Simulation summary

| Compound | Case | Functional | Result |
|---|---|---|---|
| isolated system of one neutral carbon atom and one neutral tungsten atom | for the lowest-energy unrestricted determinant found | scalar-relativistic r²SCAN | expectation value of the S² operator with the atoms 0.2 Å apart 0.00; expectation value of the S² operator with the atoms 0.25 Å apart 0.00; expectation value of the S² operator with the atoms 0.3 Å apart 0.00; expectation value of the S² operator with the atoms 0.35 Å apart 0.00; expectation value of the S² operator with the atoms 0.4 Å apart 0.00; expectation value of the S² operator with the atoms 0.45 Å apart 0.00 |
| an isolated pair of neutral Ne and K atoms | lowest electronic state found, spin-unrestricted | scalar-relativistic r²SCAN | expectation value of the S² operator with the atoms 1.5 Å apart 0.75; expectation value of the S² operator with the atoms 1.6 Å apart 0.75; expectation value of the S² operator with the atoms 1.8 Å apart 0.75; expectation value of the S² operator with the atoms 2 Å apart 0.75; expectation value of the S² operator with the atoms 2.2 Å apart 0.75; expectation value of the S² operator with the atoms 2.4 Å apart 0.75 |
| an isolated pair of neutral Kr and Lu atoms | lowest electronic state found, spin-unrestricted | scalar-relativistic r²SCAN | expectation value of the S² operator with the atoms 3.75 Å apart 0.89 |
| an isolated pair of neutral Zn and Ba atoms | lowest electronic state found, spin-unrestricted | scalar-relativistic r²SCAN | expectation value of the S² operator with the atoms 2.2 Å apart 2.02; expectation value of the S² operator with the atoms 2.4 Å apart 2.03; expectation value of the S² operator with the atoms 2.6 Å apart 2.01; expectation value of the S² operator with the atoms 2.8 Å apart 2.01; expectation value of the S² operator with the atoms 3 Å apart 2.01; expectation value of the S² operator with the atoms 3.25 Å apart 2.01 |
| isolated system of one neutral beryllium atom and one neutral carbon atom | for the lowest-energy unrestricted determinant found | scalar-relativistic r²SCAN | expectation value of the S² operator with the atoms 0.6 Å apart 0.00; expectation value of the S² operator with the atoms 0.7 Å apart 0.00; expectation value of the S² operator with the atoms 0.8 Å apart 0.00; expectation value of the S² operator with the atoms 0.9 Å apart 0.00; expectation value of the S² operator with the atoms 1 Å apart 0.00; expectation value of the S² operator with the atoms 1.1 Å apart 2.01 |
| an isolated pair of neutral Li and Pd atoms | lowest electronic state found, spin-unrestricted | scalar-relativistic r²SCAN | expectation value of the S² operator with the atoms 1.4 Å apart 0.76; expectation value of the S² operator with the atoms 1.5 Å apart 0.76; expectation value of the S² operator with the atoms 1.6 Å apart 0.77; expectation value of the S² operator with the atoms 1.8 Å apart 0.77 |
| isolated system of one neutral nitrogen atom and one neutral niobium atom | for the lowest-energy unrestricted determinant found | scalar-relativistic r²SCAN | expectation value of the S² operator with the atoms 0.15 Å apart 0.00; expectation value of the S² operator with the atoms 0.2 Å apart 0.00; expectation value of the S² operator with the atoms 0.25 Å apart 2.00; expectation value of the S² operator with the atoms 0.3 Å apart 2.01; expectation value of the S² operator with the atoms 0.35 Å apart 2.01; expectation value of the S² operator with the atoms 0.4 Å apart 2.00 |
| an isolated pair of neutral He and Rb atoms | lowest electronic state found, spin-unrestricted | scalar-relativistic r²SCAN | expectation value of the S² operator with the atoms 2.2 Å apart 0.75; expectation value of the S² operator with the atoms 2.4 Å apart 0.75; expectation value of the S² operator with the atoms 2.6 Å apart 0.75; expectation value of the S² operator with the atoms 2.8 Å apart 0.75; expectation value of the S² operator with the atoms 3 Å apart 0.75; expectation value of the S² operator with the atoms 3.25 Å apart 0.75 |
| isolated system of one neutral tungsten atom and one neutral mercury atom | for the lowest-energy unrestricted determinant found | scalar-relativistic r²SCAN | expectation value of the S² operator with the atoms 2.8 Å apart 12.02 |
| isolated system of one neutral strontium atom and one neutral yttrium atom | for the lowest-energy unrestricted determinant found | scalar-relativistic r²SCAN | expectation value of the S² operator with the atoms 0.7 Å apart 3.76; expectation value of the S² operator with the atoms 0.8 Å apart 3.76; expectation value of the S² operator with the atoms 0.9 Å apart 3.76; expectation value of the S² operator with the atoms 1 Å apart 3.76; expectation value of the S² operator with the atoms 1.1 Å apart 0.77; expectation value of the S² operator with the atoms 1.2 Å apart 0.75 |
| isolated system of one neutral lithium atom and one neutral carbon atom | for the lowest-energy unrestricted determinant found | scalar-relativistic r²SCAN | expectation value of the S² operator with the atoms 0.05 Å apart 0.75; expectation value of the S² operator with the atoms 0.07 Å apart 0.75; expectation value of the S² operator with the atoms 0.1 Å apart 0.75; expectation value of the S² operator with the atoms 0.125 Å apart 0.75; expectation value of the S² operator with the atoms 0.15 Å apart 0.75; expectation value of the S² operator with the atoms 0.2 Å apart 0.75 |
| an isolated pair of neutral Sn and Cs atoms | lowest electronic state found, spin-unrestricted | scalar-relativistic r²SCAN | expectation value of the S² operator with the atoms 1.4 Å apart 0.76; expectation value of the S² operator with the atoms 1.5 Å apart 0.76; expectation value of the S² operator with the atoms 1.6 Å apart 0.76; expectation value of the S² operator with the atoms 1.8 Å apart 0.76; expectation value of the S² operator with the atoms 2 Å apart 0.76; expectation value of the S² operator with the atoms 2.2 Å apart 0.76 |
| an isolated pair of neutral Ar and Xe atoms | lowest electronic state found, spin-unrestricted | scalar-relativistic r²SCAN | expectation value of the S² operator with the atoms 3.25 Å apart 0.00; expectation value of the S² operator with the atoms 3.5 Å apart 0.00; expectation value of the S² operator with the atoms 3.75 Å apart 0.00 |
| isolated system of one neutral chromium atom and one neutral tellurium atom | for the lowest-energy unrestricted determinant found | scalar-relativistic r²SCAN | expectation value of the S² operator with the atoms 1.3 Å apart 12.02; expectation value of the S² operator with the atoms 1.4 Å apart 12.02; expectation value of the S² operator with the atoms 1.5 Å apart 12.02; expectation value of the S² operator with the atoms 1.6 Å apart 6.11; expectation value of the S² operator with the atoms 1.8 Å apart 6.17; expectation value of the S² operator with the atoms 2 Å apart 6.29 |
| isolated system of one neutral sulfur atom and one neutral bromine atom | for the lowest-energy unrestricted determinant found | scalar-relativistic r²SCAN | expectation value of the S² operator with the atoms 1.8 Å apart 0.76; expectation value of the S² operator with the atoms 2 Å apart 0.76 |
| isolated system of one neutral molybdenum atom and one neutral hafnium atom | for the lowest-energy unrestricted determinant found | scalar-relativistic r²SCAN | expectation value of the S² operator with the atoms 0.35 Å apart 2.01; expectation value of the S² operator with the atoms 0.4 Å apart 2.02; expectation value of the S² operator with the atoms 0.45 Å apart 0.00; expectation value of the S² operator with the atoms 0.5 Å apart 0.00; expectation value of the S² operator with the atoms 0.6 Å apart 0.00; expectation value of the S² operator with the atoms 0.7 Å apart 0.00 |